First-principles data

Compound	Space group	System	Theory	Remark	Defect formation energy with EF halfway between the VBM and CBM [eV]
MgCuP	Pnma	Ni-for-Mg substitution (NiMg), in the growth that favours it most	r2SCAN with HSE06 band edges	further charges may be stable	1.24
sinoite (Si2ON2)	-	H-for-O substitution (HO), in the growth that favours it most	r2SCAN with HSE06 band edges	further charges may be stable	2.57
BaGe2	Pnma	Si-for-Ge substitution (SiGe), site 8d at 0.19 0.06 0.65, in the growth that favours it most	r2SCAN with HSE06 band edges	-	0.07
MgCd4S5	R3m	N on S's site, site 3a at 0 0 0.35, in the growth that favours it most	r2SCAN+rVV10 with HSE06 band edges	further charges may be stable	2.69
zincospiroffite (Zn2Te3O8)	-	vacancy on the O sublattice (VO), site 8f at 0.08 0.09 0.35, in the growth that favours it most	r2SCAN with HSE06 band edges	further charges may be stable	1.33
ZnGa4As4S	R3m	N on S's site, in the growth that favours it most	r2SCAN with HSE06 band edges	-	0.80
BaHfF6	Cmme	interstitial Hf (Hf_i), in the growth that favours it most	r2SCAN with HSE06 band edges	further charges may be stable	-2.70
Ba2GeSb4S10	P42/mbc	vacancy on the Ge sublattice (VGe), in the growth that favours it most	r2SCAN+rVV10 with HSE06 band edges	-	0.97
3C-GaP	-	O-for-P substitution (OP), in the growth that favours it most	r2SCAN with HSE06 band edges	-	2.27
Ag2Ga2SeS3	C2	Ag vacancy, in the growth that favours it most	r2SCAN with HSE06 band edges	-	0.09
AlSiO3	P-31m	F-for-O substitution (FO), in the growth that favours it most	r2SCAN with HSE06 band edges	-	1.90
Sr6TiO8	Fm-3m	interstitial Sr (Sr_i), in the growth that favours it most	r2SCAN with HSE06 band edges	further charges may be stable	-2.83
Sm(SeO3)Cl	Pnma	S-for-Cl substitution (SCl), in equilibrium with the phases into which the crystal would decompose	r2SCAN with HSE06 band edges	-	3.94
wurtz-kesterite Ag2ZnSiS4	-	Zn on the Si site (ZnSi), in the growth that favours it most	r2SCAN with HSE06 band edges	further charges may be stable	1.12
chalcopyrite CuGaS2	-	S on the Ga site (SGa), in the growth that favours it most	r2SCAN with HSE06 band edges	-	2.13
ordered Sn0.875Ge0.125O2	Immm	F-for-O substitution (FO), site 8l at 0 0.19 0.38, in the growth that favours it most	r2SCAN with HSE06 band edges	-	-1.03
chalcopyrite GaSb0.5As0.5	-	As on the Ga site (AsGa), in the growth that favours it most	r2SCAN+rVV10 with HSE06 band edges	-	2.05
LaV3O9	P21/m	Cl on O's site, site 2e at 0.07 0.25 0.35, in the growth that favours it most	r2SCAN with HSE06 band edges	further charges may be stable	1.12
cubic CsK2Sb	-	vacancy on the Cs sublattice (VCs), in the growth that favours it most	r2SCAN+rVV10 with HSE06 band edges	further charges may be stable	-0.39
low clinoenstatite MgSiO3	-	Al-for-Si substitution (AlSi), site 4e at 0.05 0.16 0.82, in the growth that favours it most	r2SCAN with HSE06 band edges	-	0.01
half-Heusler ZrCoBi	-	vacancy on the Bi sublattice (VBi), in the growth that favours it most	r2SCAN with HSE06 band edges	-	4.57
Ba3(VO)2(PO4)4	P-1	K-for-Ba substitution (K_Ba), site 2i at 0.42 0.79 0.41, in equilibrium with the phases into which the crystal would decompose	r2SCAN with HSE06 band edges	further charges may be stable	1.00
ordered BaSe0.8S0.2	Immm	N-for-S substitution (NS), in the growth that favours it most	r2SCAN+rVV10 with HSE06 band edges	-	1.59
BaSiN2	Cmce	La-for-Ba substitution (LaBa), in the growth that favours it most	r2SCAN with HSE06 band edges	further charges may be stable	0.29
Sr2ZnPdO5	Cmc21	vacancy on the Zn sublattice (VZn), in equilibrium with the phases into which the crystal would decompose	r2SCAN with HSE06 band edges	-	2.54
SrCa2BiN	P4/mmm	Bi on N's site, in the growth that favours it most	r2SCAN+rVV10 with HSE06 band edges	-	4.59
Ba2MgAs2	Cmc21	Se on As's site, site 4a at 0 0.44 0.8, in the growth that favours it most	r2SCAN+rVV10 with HSE06 band edges	-	0.26
orthorhombic SiP	-	Ge-for-P substitution (GeP), site 4a at 0 0.0 0.64, in the growth that favours it most	r2SCAN+rVV10 with HSE06 band edges	-	1.01
LiCl·H2O	Cmcm	vacancy on the H sublattice (VH), in the growth that favours it most	r2SCAN with HSE06 band edges	-	0.25
AgCoO2	P63/mmc	Ni-for-Co substitution (NiCo), in the growth that favours it most	r2SCAN with HSE06 band edges	-	0.25
Ag2BiSbSe4	Imma	Sn-for-Sb substitution (SnSb), in the growth that favours it most	r2SCAN with HSE06 band edges	-	0.08
ordered CdTe0.75Se0.25	R3m	F-for-Te substitution (FTe), site 3a at 0 0 0.94, in the growth that favours it most	r2SCAN+rVV10 with HSE06 band edges	-	1.01